Formula	Space group	System	Functional	Remark	Substitution energy [eV]
PtPd3Ga4	R3	Co substituting for Pd, 1 in 12	DFT-r2SCAN	-	1.49
monoclinic Mn2Fe3Pt3Ni8	Pm, monoclinic	Mn-site Mo (MoMn) (next to 1 Fe, 1 Mn, 8 Ni and 2 Pt), 1 in 4	MACE-MPA-0 (machine-learned potential)	-	0.22
triclinic BaZnP2O7	P-1, triclinic	Zn-site Sb (SbZn), 1 in 4	WC	doubtful: it includes the strain energy of another functional's geometry	3.33
NbPt2	Immm	Bi substituting for Nb, 1 in 9	PET-MAD-S 1.6 (machine-learned potential)	-	2.56
La2Hf3O9	I23	V substituting for Hf, 1 in 6	DFT-PBEsol	-	3.05
3R-NbSe2	-	Se-site Cl (ClSe) (site 1 of 2), 1 in 32	r2SCAN+SOC	doubtful: it includes the strain energy of another functional's geometry	-1.23
cubic Nb3Al2C	P4132, cubic	Nb-site Ca (CaNb), 1 in 12	DFT-r2SCAN	-	2.71
Heusler NbCo2Al	Fm-3m, cubic	Co-site Ir (IrCo), 1 in 16	BEEF-vdW	-	-0.39
cubic AuSnSb	F-43m, cubic	Sb-site Bi (BiSb), 1 in 8	PET-OMat-S (machine-learned potential)	-	0.01
tetragonal Pb3O4	-	Pb-site Au (AuPb) (3-fold site), 1 in 12	AM05	doubtful: it includes the strain energy of another functional's geometry	3.58
cubic Mg8SiSn3	Pm-3m, cubic	Sn-site Ga (GaSn), 1 in 6	mBEEF	doubtful: it includes the strain energy of another functional's geometry	0.47
monoclinic Cr7Se8	C2/m, monoclinic	Se-site Te (TeSe) (site 1 of 3), 1 in 16	PET-OMat-S (machine-learned potential)	-	0.59
bixbyite Gd2O3	-	O-site H (HO), 1 in 24	SevenNet-0 (machine-learned potential)	-	4.58
tetragonal Pt2AgS4	I41/amd, tetragonal	S-site Cl (ClS), 1 in 16	DFT-PBEsol	-	0.18
tetragonal CrAl3	I4/mmm, tetragonal	Cr-site W (WCr), 1 in 8	DFT-r2SCAN	-	0.26
YNi3AuB	P-31m	Ga substituting for B, 1 in 6	DFT-HSE06	-	1.66
C15 TiCo2	Fd-3m, cubic	Co-site Sc (ScCo), 1 in 16	DFT-HSE06	-	0.25
tetragonal Ti3IrO	I4/mcm, tetragonal	Ir-site Sb (SbIr), 1 in 8	r2SCAN+rVV10	-	1.34
cubic TaMn4Rh	F-43m, cubic	Mn-site Ti (TiMn), 1 in 16	SevenNet-0 (machine-learned potential)	-	-0.23
awaruite (Ni3Fe)	-	Fe-site Be (BeFe), 1 in 8	DFT-PBEsol	-	-0.49
cubic Ti3Pt	Pm-3n, cubic	Ti-site Ge (GeTi), 1 in 24	r2SCAN+SOC	doubtful: it includes the strain energy of another functional's geometry	-0.06
monoclinic MnIn2S2Se2	Cm, monoclinic	Mn-site Bi (BiMn), 1 in 4	DFT-HSE06	doubtful	2.21
tetragonal ZrS	P4/nmm, tetragonal	Zr-site Pd (PdZr), 1 in 16	PET-OMat-S (machine-learned potential)	-	1.02
monoclinic B4P2AsSb	Cm, monoclinic	As-site Ge (GeAs), 1 in 4	PET-OMat-S+D3(BJ) (machine-learned potential)	-	0.54
wurtzite InP	P63mc, hexagonal	In-site Hg (HgIn), 1 in 24	DFT (LDA)	doubtful: it includes the strain energy of another functional's geometry	1.26
Li3CuCl4	R3m	Br substituting for Cl (site 4 of 4), 1 in 16	DFT-r2SCAN	-	0.49
rhombohedral BiGaO3	R-3, rhombohedral	O-site S (SO), 1 in 24	DFT-PBEsol	-	2.18
tetragonal In4GaN5	I-4, tetragonal	N-site Si (SiN) (next to 4 In), 1 in 15	SCAN+rVV10	doubtful: it includes the strain energy of another functional's geometry	3.74
hexagonal Sb2Te	P-3m1	In substituting for Sb (site 2 of 3), 1 in 24	rVV10	-	-0.32
2H-SnS2	-	Sn-site Se (SeSn), 1 in 9	DFT-HSE06	doubtful: it includes the strain energy of another functional's geometry	2.77
G-phase MnAl12	-	Mn-site Fe (FeMn), 1 in 4	vdW-DF2	-	0.08
tetragonal GeSi4	I41/amd, tetragonal	Ge-site P (PGe), 1 in 10	SevenNet-l3i5 (machine-learned potential)	-	0.20